DFT results

Co2MnO8P2 in P2_1/c by PBE+U → net moment 0.00 μB/atom
Al2AsP in P3m1, strained +2.4% in shear between [0001] and [1-100] by DFT (PBE) → calculated smallest direct gap 1.893 eV
Ta3CN2 in Amm2 by PET-OMat-S (machine-learned potential) → volume 11.8 Å³/atom
WSTe in R3m by DFT (LDA) (remark: doubtful: it includes the strain energy of another functional's geometry) → energy of formation -0.51 eV/atom
rock-salt CNb by DFT (LDA) → density of states within about 0.2 eV of the Fermi level 0.357 states/eV per atom, mean Fermi velocity 8.245 10⁵ m/s
fcc Co by DFT (PBE) (remark: doubtful) → Poisson's ratio (Hill average) 0.293, longitudinal speed of sound in a polycrystal 6.207 km/s; vs measured: Poisson's ratio 0.337 (β (fcc), 298 K); Co (hcp, P63/mmc): longitudinal speed of sound 5798 m/s (polycrystal)
C3GeSi3Sn in Cm by DFT (PBEsol) → lattice constant a 6.787 Å, lattice constant b 6.881 Å, lattice constant c 5.757 Å, density 4.677 g/cm³, mean distance to the nearest neighbour 1.999 Å, β of the conventional cell 124.6 °
Hf3O8Sn in P-1 by MS2 → calculated band gap 4.24 eV
TiNbMoAl in F-43m by revTPSS (remark: doubtful) → density of states within about 0.2 eV of the Fermi level 0.340 states/eV per atom, mean Fermi velocity 2.214 10⁵ m/s
ClHNi4 in P2/m by revPBE → volume 12.8 Å³/atom
AsGa, (001) plane strained biaxially by -1.5% by bond-order (force field) → energy relative to the unstrained cell 4.004 meV/atom, mean in-plane stress, positive in tension -1.903 GPa
TlInSSe in P4/mmm by DFT (PBE) → volume 25.5 Å³/atom
BaSc2Si2 in P4mm by PET-OMAD-S+D3(BJ) (machine-learned potential) (remark: without LO-TO splitting) → top optical phonon 367 cm-1
CMg2OSr in P3m1, biaxially strained by -2.4% in the (10-10) plane, cell otherwise fixed by DFT (PBEsol) → lowest optical phonon at the zone centre (negative if imaginary) 136.4 cm⁻¹
Co2Si5 in P4/mmm by DFT (PBE) → calculated band gap 0.00 eV
GeSi in P-6m2, under uniaxial strain of +2% in the [11-20] direction, other dimensions fixed by GFN1-xTB (tight binding) → lowest optical phonon at the zone centre (negative if imaginary) 63.96 cm⁻¹
Ti3Nb3Al2C4 in P3m1 by DFT (PBE) → density of states within about 0.4 eV of the Fermi level 0.337 states/eV per atom
Cr3Si in Fm-3m by SevenNet-l3i5 (machine-learned potential) → lowest optical phonon at the zone centre (negative if imaginary) 113.8 cm⁻¹
BiSbI6, sheet, +1% uniaxial strain along a shortest lattice vector by DFT (r2SCAN) → ionization energy 6.57 eV
CCr2HfN2 in I4/mmm by DFT (PBEsol) (remark: not the ground state) → density 9.016 g/cm³, mean distance to the nearest neighbour 2.018 Å, lattice constant a 3.084 Å, lattice constant c 12.49 Å, mean distance from the Cr site to its 6 nearest neighbours 2.132 Å
TiMoNb2Co8 in P3m1 by DFT (PBEsol) → volume 11.9 Å³/atom
Ga2Hf2InN5 in R-3m by SevenNet-l3i5 (machine-learned potential) → elastic constant C11 281.1 GPa, elastic constant C12 163.3 GPa, elastic constant C13 48.42 GPa, elastic constant C33 170.1 GPa, elastic constant C44 -28.48 GPa
AuGaSb2Te5 in P-3m1, P-3m1 ordering, 33% unlike pairs by LAK → density of states within about 0.4 eV of the Fermi level 0.371 states/eV per atom
CdSnO2 in P4mm by PBE+D3(BJ) (remark: doubtful) → hole mass (harmonic mean over directions) 0.589 m_e
NaAu3Se2 in P-3m1 by GW (G₀W₀@LDA) → calculated smallest direct gap 1.591 eV
Co3RuSi8 in R-3m, (0001) plane strained biaxially by -1.2% by DFT (r2SCAN) → strain normal to the (0001) plane 0.974 %
CN6Ti7 in R-3m, +2.4% uniaxial deformation along [0001] by DFT (PBE) → density of states within about 0.4 eV of the Fermi level 0.410 states/eV per atom, energy relative to the unstrained cell 6.914 meV/atom, uniaxial stress, positive in tension 9.763 GPa
AgF3Rb in Pm-3m, under uniaxial strain of +1% in the [111] direction, other dimensions fixed by DFT (LDA) → mean distance to the nearest neighbour 2.310 Å, shortest distance from Rb to its first shell of neighbours 3.010 Å, longest distance from Rb to its first shell of neighbours 3.030 Å
TaAl5 in R-3c, +1.5% uniaxial strain along [0001] by DFT (PBE) → volume 16.4 Å³/atom
CrMoO7V in P-1 by PBE+U → net moment 0.30 μB/atom
wurtzite AlP by PET-MAD-S 1.6 (machine-learned potential) → volume 20.6 Å³/atom
F12Mn3Rb in I4/m by PBE+U → largest spin moment on one atom 4.630 μB